CdSe₄TeZn₄ (R3m) | HSE06 | calculated band gap: 0.7 eV
Pd3Sb2Sn3 (R-3m) | SOGGA11 (remark: doubtful: it relaxed to a cell whose proportions differ from the given one's by over 8%) | calculated band gap: 0.0 eV
Hf-Ga compound Hf₅Ga₃ (P6₃/mcm), (0001) biaxial strain, ε = +0.8% | optB88-vdW | calculated band gap: 0.0 eV
AgBa₂O₆Sb (I4/m), -2.4% uniaxial deformation along [001] | HLE17 | calculated band gap: 0.7 eV
Nb-Ru-Pt-Al compound NbRu₅PtAl₅ (I4̄m2) | PBEsol | calculated band gap: 0.0 eV
CuInO₆Si₂ (R3), (0001) biaxial strain, ε = -0.5% | HSE06 | calculated band gap: 2.2 eV
lanthanum iridium palladium antimonide (LaIrPdSb₂) (P4/nmm) | HSE06 | calculated band gap: 0.0 eV
Mo-W-Pt-Cu compound Mo₂WPt₆Cu₃ (Cmmm) | HISS | calculated band gap: 0.0 eV
lead cadmium tin telluride (Pb₂CdSnTe₄) (R3m) | HSE12 | calculated band gap: 0.7 eV
HfS₂Se₄Zr₂ (P3m1), (0001) biaxial strain, ε = +0.75% | HSE06 | calculated band gap: 1.1 eV
Mg-Pd-Sn compound Mg₃Pd₄Sn₂ (P3̄m1) | optB86b-vdW | calculated band gap: 0.0 eV
Mn-Rh-Al compound MnRh₂Al₄ (P4/mmm), at the lattice parameters of MnRh₂Cd₄ | BLYP | calculated band gap: 0.0 eV
F₄HLi₅ (R3̄m) | DD-RSH-CAM (remark: doubtful: the k-mesh, or the interpolation on it, may be too coarse) | calculated band gap: 9.2 eV
InLaOSe₂ (Aem2) | PBEsol | calculated band gap: 0.8 eV
Ge2S5 (C2/m) | SCAN | calculated band gap: 1.3 eV
lanthanum aluminum selenide (LaAlSe₂) (Cm), P = 1.5 GPa | HSE06 (remark: doubtful) | calculated band gap: 0.8 eV
HP3-S₂Si, P = 1.5 GPa | HSE06 | calculated band gap: 4.0 eV
cesium iridium fluoride (Cs₂IrF₆) (Fm3̄m) | r2SCAN | calculated band gap: 0.0 eV
strontium titanium oxide (SrTiO₃) (Imma) | evGW@r2SCAN | calculated band gap: 4.0 eV; vs experiment: SrTiO3 (perovskite): band gap = 3.2 eV (n-type anode, band-gap light photon energy)
Mg₃Pb₂S₄Se₂Zn (P1), +1.5% equibiaxial strain in (001), other strain components zero | TPSSh | calculated band gap: 2.6 eV
Ti-Mn-W-Co compound Ti₈MnWCo₂ (C2/m), sheared by +3% between the [100] and [010] axes | HSE06 | calculated band gap: 0.0 eV
C₂₀H₁₂F₂N₄O₄ (C2/c), +1.5% equibiaxial strain in (100), other strain components zero | RS-DDH | calculated band gap: 3.8 eV
Mg4HgPbSe4Te2 (Cm), -3% biaxial strain in the (010) plane | LDA | calculated band gap: 1.1 eV
Ni3Sn-type InTi₃, +1% uniaxial deformation along [11̄00] | rSCAN | calculated band gap: 0.0 eV
AlC₂GeMo₄ (P6̄m2) | HSE06 | calculated band gap: 0.0 eV
Fe-Pt-Co-Ni compound Fe₄Pt₆CoNi (P4/mmm), P = 2 GPa | HSE06 | calculated band gap: 0.0 eV
Ca5In4Al (P4/mmm) | HSE06 | calculated band gap: 0.0 eV
Ta-Pd-Au compound TaPd₂Au (I4/mmm) | HSE06 | calculated band gap: 0.0 eV
Ti4FeC2N3 (R3m) | r2SCAN | calculated band gap: 0.0 eV
AsCaCuF (P4/nmm), +1% [100] uniaxial strain, lateral dimensions fixed | HSE06 | calculated band gap: 0.0 eV
Mn-Pd-Au compound MnPd₆Au₂ (C2/m) | PBEsol+DMFT | calculated band gap: 0.0 eV
rubidium silver hydride (Rb₄AgH₅) (R3̄m), at the lattice parameters of Rb₄KH₅ | HSE06 | calculated band gap: 2.1 eV